Calculated properties

interstitial boron at the (211) twin boundary in C11b MoSi2, 1 solute atom per 0.85 nm²
functional: RPBE
remark: not checked against measurements
Rice-Wang change in the work of separation per solute atom (negative if embrittling) (solute left where the cleavage finds it): -0.04 eV

Ru [P63/mmc], H-S pair (interstitial H and S on Ru's site), 96-site supercell, 3.71 Å apart, sharing no host neighbours, H beside 6 Ru
functional: DFT-r2SCAN
change in the relaxation volume on pairing: 0.0 Å³
largest displacement of a host atom: 0.06 Å
Bader charge of H: -0.21 e
shortest H-Ru distance: 1.91 Å
Bader charge of S: -0.54 e
shortest S-Ru distance: 2.37 Å

amorphous In-Ga oxide (In:Ga = 3:1), Ga atom (bonded to 5 O; to 6 O without the defect; 2.23 Å from the defect) at an O vacancy (charge +2; the missing O was bonded to 2 In and 2 Ga; nearest metals Ga at 2.2 Å, Ga at 2.3 Å, In at 2.3 Å, In at 2.4 Å and Ga at 3.6 Å)
functional: DFT-r2SCAN
remark: not checked against measurements; a learned potential made the glass; without the cell's charged background, about 0.2 eV higher per unit of positive charge; with the core hole its sign may differ
initial-state Ga 1s binding-energy shift (relative to its element's mean in the defect-free film): 0.27 eV
initial-state Ga 1s binding-energy shift (relative to the same atom without the defect): 0.41 eV

gas-phase ligand exchange between NiCl2 and SiH2I2 to form NiClI and SiH2ClI
functional: r2SCAN-D4//ωB97X-D3(BJ)
remark: not checked against measurements
reaction enthalpy at 298 K: -36.4 kJ/mol